First-principles data

We ran DFT-PBEsol on monoclinic SbAlN2 [#8] and found that its mass density is 4.891 g/cm^3, its avg. NN distance rNN is 1.915 Å, its a-axis lattice constant is 14.75 Å, its lattice parameter b is 3.199 Å, its lattice parameter c is 7.864 Å and its β (conventional cell) is 104.0 degrees.